First-principles data

Cs2Cd2Sb2SeS5 (Cm) by PBE+D3(BJ) -> conduction-band effective mass 0.30 m₀
HfWO5 (Cm), +0.5% biaxial strain in the (100) plane by DFT-PBEsol (remark: doubtful) -> conduction-band effective mass 0.70 m₀
Li2TaSbO6 (P4/m) by BLYP+U -> conduction-band effective mass 0.34 m₀
ordered In0.75Ga0.25Te (I422), +4.5% biaxial strain in the (001) plane, other dimensions held by DFT-PBE -> conduction-band effective mass 0.32 m₀
MgCdZn2Se4 (P3m1) by revPBE+D3(BJ) -> conduction-band effective mass 0.12 m₀
ordered MgS0.6Se0.4 (R3m) by DFT-PBEsol -> conduction-band effective mass 0.22 m₀
Ge3TiO8 (Immm) by DFT-PBEsol (remark: doubtful) -> conduction-band effective mass 1.18 m₀
Ge2ZrSiO6 (Pmm2), on the lattice of Ge2ZrTiO6 by DFT-PBEsol -> conduction-band effective mass 0.41 m₀
InGaAl2O6 (R3), at 7.5 GPa by rSCAN -> conduction-band effective mass 0.34 m₀
Ga2Al3BN6 (Cm) by DFT-PBEsol -> conduction-band effective mass 0.32 m₀
copper diphosphide (CuP2) (P21/c), +2.4% uniaxial strain along [010] by DFT (LDA) -> conduction-band effective mass 0.70 m₀
La3Al3N2O6 (Cm), +1.2% uniaxial strain along [001] by DFT-PBEsol -> conduction-band effective mass 0.46 m₀
Sr2HfTiO6 (Pmm2) by DFT-r2SCAN -> conduction-band effective mass 1.60 m₀
ordered WS1.25Se0.75 (P3m1), -0.5% biaxial strain in the (0001) plane by PBE+D3(BJ) -> conduction-band effective mass 0.52 m₀
MnPbS2 (C2/m) by DFT (LDA) (remark: doubtful) -> conduction-band effective mass 0.31 m₀
Sr2HfZrO6 (P4/mmm) by LAK -> conduction-band effective mass 0.53 m₀
Tl2CdSnTe4 (I-42m), -1.5% uniaxial strain along [110] by DFT (LDA) (remark: doubtful: the gap is so narrow that the bands may be inverted) -> conduction-band effective mass 0.16 m₀
lutetium tantalate (LuTaO4) (Cmmm) by DFT-PBE (remark: doubtful) -> conduction-band effective mass 0.96 m₀
InB2P3 (R3), -1% biaxial strain in the (11-20) plane by DFT-PBE (remark: doubtful) -> conduction-band effective mass 0.37 m₀
Mg2AsI (R3m) by DFT (LDA) -> conduction-band effective mass 0.14 m₀
Cd2TiSnO6 (R3), +2% biaxial strain in the (0001) plane, other dimensions held by LAK -> conduction-band effective mass 0.36 m₀
GeSi11 (Cm), +1.2% biaxial strain in the (001) plane by DFT-PBE -> conduction-band effective mass 0.28 m₀
HfSiZr2O8 (I-42m) by DFT-PBEsol -> conduction-band effective mass 1.41 m₀
CdMgSSe (P3m1) by DFT (LDA) -> conduction-band effective mass 0.14 m₀
ordered Ge0.125Si0.875C (P3m1) by DFT-PBE -> conduction-band effective mass 0.36 m₀
Na2ThF6 (P-62m) by DFT-PBEsol (remark: doubtful) -> conduction-band effective mass 7.37 m₀
GeSi4C5 (P3m1), +1% biaxial strain in the (0001) plane by GFN1-xTB (tight binding) -> conduction-band effective mass 0.54 m₀
Mg2CdO3 (P-3m1) by DFT (LDA) -> conduction-band effective mass 0.27 m₀
YGaAl2N4 (P3m1) by DFT (LDA) -> conduction-band effective mass 0.25 m₀
MgCd2HgSe4 (Pmm2) by DFT-PBEsol -> conduction-band effective mass 0.05 m₀
K2TaNbO6 (R3m) by DFT (LDA) (remark: doubtful) -> conduction-band effective mass 0.49 m₀
KScSn2O6 (P4/mmm) by DFT-r2SCAN -> conduction-band effective mass 0.29 m₀